Computed values

the study of a defect (r2SCAN+rVV10, against HSE06's band edges) predicts that Sn substituting for Te (Sn_Te) in ordered Hg0.25Zn0.75Te (space group Pmn21, orthorhombic) has a defect formation energy E_f (E_F at midgap, most favorable chemical potentials) of 2.35 eV and a defect formation energy at mid-gap on the lowest-energy site under the most favorable growth conditions of 2.35 eV.
the study of a defect (r2SCAN+rVV10, against HSE06's band edges) predicts that O substituting for Se (O_Se) in Cd3BeSe4 (space group P-43m, cubic) has a defect formation energy E_f (E_F at midgap, most favorable chemical potentials) of 3.01 eV.
the study of a defect (r2SCAN, against HSE06's band edges, with one trapped carrier's self-interaction removed) predicts that Ag substituting for Sr (Ag_Sr) in BaSr2O3 (space group P-3m1, trigonal) has a defect formation energy E_f (E_F at midgap, most favorable chemical potentials) of 0.82 eV and a defect formation energy at mid-gap on the lowest-energy site under the most favorable growth conditions of 0.82 eV.
the study of a defect (r2SCAN+rVV10, against HSE06's band edges, with one trapped carrier's self-interaction removed) gives N substituting for O (N_O) in Sr5Sb2O2 (space group Ima2, orthorhombic) a defect formation energy E_f (E_F at midgap, most favorable chemical potentials) of 0.37 eV.